First-principles data

Task: estimate the DFT (PBEsol) result for the (111) surface of L12 AuAg3 [Pm-3m] (9.4 Å film).
Answer: surface energy 1.0 J/m2